Simulation summary

r²SCAN run on LaNiSi2(11-20) slab (space group R-3m), 7.8-Å-thick slab finished: DOS near E_F (about ±0.2 eV) = 0.381 states/eV per atom
HSEsol run on CsCl-type GdCu(110) slab, 14.6-Å-thick slab finished: DOS near E_F (about ±0.2 eV) = 0.574 states/eV per atom, spin polarization around the Fermi energy = 8.02 %, largest on-site spin moment = 7.269 μ_B
r²SCAN run on Cd6SSe5(10-10) slab (space group P31m), 6.4-Å-thick slab finished: calculated direct gap E_g,dir = 2.203 eV
PBEsol+D3(BJ) run on InAu2Sb (space group R-3m), (11-20) surface, 10.4 Å film (remark: doubtful: the cell's symmetry or starting geometry may have kept it from a lower structure) finished: work function = 4.54 eV
GGA-PBEsol run on ScTiCu4GaAl (space group P4/mmm), Ni_Cu, sublattice concentration 1/16 finished: substitution energy = -0.56 eV
PET-OMat-S (machine-learned potential) run on Ge2Si7C3 (space group Cm) finished: volume per atom = 15.3 Å3/atom
r²SCAN run on SmScGe (space group I4/mmm) finished: DOS near E_F (about ±0.2 eV) = 1.600 states/eV per atom, spin polarization around the Fermi energy = 88.63 %, largest on-site spin moment = 5.693 μ_B
r²SCAN run on ordered Sc0.5Al0.5N (space group C2/m), Ge_Al (site 3 of 3), sublattice concentration 1/8 finished: unit cell dimension a = 13.33 Å, lattice parameter b = 3.025 Å, lattice parameter c = 10.09 Å, mean distance between the dopant and its 6 nearest neighbours = 2.085 Å, lattice volume change on a per-atom basis = 0.223 %